aqueous reaction of HF with SiF3–N(SiH3)2 (a molecular model of silicon nitride) to cleave the Si–N linkage, 4 further explicit waters, etchant at 1 mol/L, associative path
functional: ωB97M-V/SMD//B3LYP-D4
remark: this method missed its lab check; rough, as its top isn't a saddle; ωB97M-V's Si-N barriers are far below those from measured etch rates
overall free-energy barrier ΔG‡ (25 °C, largest climb from the reactants or any earlier minimum): 33.9 kJ mol⁻¹
log10(k_Eyring/s⁻¹) per bond at 25 °C with 1 mol/L etchant: 6.9

amorphous In-Ga-Zn oxide (In:Ga:Zn = 4:1:1), In atom (bonded to 5 O; to 6 O without the defect; 2.16 Å from the defect) at an O vacancy with one H 2.9 Å away (charge -1; as H on metal; the missing O was bonded to 3 In and 1 Zn; the metals nearest to the vacant site are In at 1.9 Å, In at 2.1 Å, Zn at 2.2 Å, In at 2.2 Å and In at 3.6 Å)
functional: DFT (r2SCAN)
remark: such values missed their lab check, which had only other elements; a learned potential made the glass; it may ionize in a larger cell; metals trap two of the electrons, and in HSE06 such forms are almost never as stable as charge +1; the sign means little, as η is near 1
indium-115 quadrupolar coupling C_Q: 145 MHz
η_Q: 0.95